Calculated properties

When Pd$_{8}$CuBi$_{2}$ [C2/m, monoclinic] is calculated with r²SCAN, the absorption cross section per unit volume of a small sphere in water from 400 to 700 nm is 20 μm²/μm³ and the absorption cross section per unit volume of a small sphere in water from 700 to 1350 nm is 4.8 μm²/μm³.
We ran r²SCAN on Pd$_{3}$S [Cmcm, orthorhombic] and found that its absorption cross section per unit volume of a small sphere in water from 400 to 700 nm is 21 μm²/μm³ and its absorption cross section per unit volume of a small sphere in water from 700 to 1350 nm is 5.0 μm²/μm³.
We ran r²SCAN on LaMg5Ga3 [Cmcm] and found that its absorption cross section per unit volume of a small sphere in water from 400 to 700 nm is 13 μm²/μm³ and its absorption cross section per unit volume of a small sphere in water from 700 to 1350 nm is 4.1 μm²/μm³.
We ran r²SCAN on MoNi$_{2}$Si$_{2}$ [P4/mbm, tetragonal] and found that its absorption cross section per unit volume of a small sphere in water from 400 to 700 nm is 7.4 μm²/μm³ and its absorption cross section per unit volume of a small sphere in water from 700 to 1350 nm is 4.6 μm²/μm³.